Crystal; Symmetry; Method; Incompressibility [GPa]; observed
NiScAs; Pnma, No. 62; r2SCAN; 138; -
Dy; R-3m; r2SCAN; 41; Dy (hcp, P63/mmc): bulk modulus 38.42 GPa